Calculations on a (001) slab of delta-hafnium mononitride (film 6.8 angstroms in thickness) with PBE yield a workfunction of 2.3 eV. In the lab, HfN (Fm-3m) shows a work function of 3.7 eV.

Calculations on Bi_W (site 1 of 2) in a sheet of MoS₆W₂ (25% Bi-doped) with LDA yield a workfunction of 5.8 eV.